DFT results

## CsTa3S6 in P63/mcm
r2SCAN meta-GGA results
net magnetization: 0.00 μB/atom

## HfNF in P4/mmm
r2SCAN+rVV10 results
net magnetization: 0.00 μB/atom

## Sc24GeTe11S24 in Pmmm
HSEsol results
net magnetization: 0.00 μB/atom

## Fe$_3$Pt in Pm$\bar{3}$n
BEEF-vdW results
net magnetization: 2.22 μB/atom
measured: Fe3Pt (Cu3Au (L1_2) type, ordered, Pm-3m): saturation moment per atom 2.2 μB (extrapolated to 0 K, magnetization)

## Zr$_3$Co$_4$Si$_4$ in Immm
r2SCAN meta-GGA results
net magnetization: 0.00 μB/atom

## wurtzite copper(I) iodide
HSE06 hybrid DFT results
net magnetization: 0.00 μB/atom

## pentasodium aluminate in Pmmn
r2SCAN meta-GGA results
net magnetization: 0.00 μB/atom

## ordered SrZr$_{0.5}$Ti$_{0.5}$N$_2$ in P4mm
r2SCAN meta-GGA results
net magnetization: 0.00 μB/atom

## RuRhAs2 in Pmc21
HSE06 hybrid DFT results
net magnetization: 0.00 μB/atom

## LiGaNb$_2$O$_4$ in P6$_3$/mmc
HSE06 hybrid DFT results
net magnetization: 0.00 μB/atom

## cubic N2O4 in Im-3
r2SCAN+rVV10 results
net magnetization: 0.00 μB/atom

## lithium antimonate in C2/m
r2SCAN meta-GGA results
net magnetization: 0.00 μB/atom

## Rb$_2$Cd$_2$O$_3$ in C2/m
r2SCAN meta-GGA results
net magnetization: 0.00 μB/atom

## SrRuO$_3$(O$_2$) in P$\bar{1}$
r2SCAN+U results
net magnetization: 0.00 μB/atom

## ThPdSn in Pnma
r2SCAN meta-GGA results
remark: the magnetic order is undecided
net magnetization: 0.06 μB/atom

## Mn$_2$SiO$_5$ in Pnnm
r2SCAN meta-GGA results
net magnetization: 0.00 μB/atom

## NaB$_4$P$_5$ in P$\bar{4}$m2
r2SCAN meta-GGA results
net magnetization: 0.00 μB/atom

## TiTaW$_3$Hg in P4/nmm
r2SCAN meta-GGA results
net magnetization: 0.00 μB/atom

## Ca$_4$Ga$_2$As$_2$Te$_3$ in R$\bar{3}$m
r2SCAN+rVV10 results
net magnetization: 0.00 μB/atom

## TiVMoN$_3$ in P$\bar{6}$2c
r2SCAN meta-GGA results
net magnetization: 0.00 μB/atom

## Pd$_8$Al$_{11}$ in P3m1
r2SCAN meta-GGA results
net magnetization: 0.00 μB/atom

## Hf$_{18}$Si$_{19}$ in Pmma
r2SCAN meta-GGA results
net magnetization: 0.00 μB/atom

## Cr$_3$Au$_2$Si$_6$ in Immm
r2SCAN meta-GGA results
net magnetization: 0.00 μB/atom

## francium oxide in Fd$\bar{3}$m
r2SCAN+rVV10 results
net magnetization: 0.00 μB/atom